First-principles data

Formula; Space group; System; Functional; Result
NiGe; Pnma; MnP-type structure, axes b < a < c, in tension along [100], other stresses relaxed; r²SCAN; "bond length d of the most stretched Ni–Ni pair at a tensile strain of 0% 2.739 angstrom; bond length d of the most stretched Ni–Ni pair at a tensile strain of 1% 2.767 angstrom; bond length d of the most stretched Ni–Ni pair at a tensile strain of 2.5% 2.808 angstrom; bond length d of the most stretched Ni–Ni pair at a tensile strain of 5% 2.876 angstrom; bond length d of the most stretched Ni–Ni pair at a tensile strain of 7.5% 2.943 angstrom; bond length d of the most stretched Ni–Ni pair at a tensile strain of 10% 3.009 angstrom"
nickel; No. 225; in tension along [111], other stresses relaxed; GGA-PBEsol; bond length d of the most stretched Ni–Ni pair at a tensile strain of 12.5% 2.644 angstrom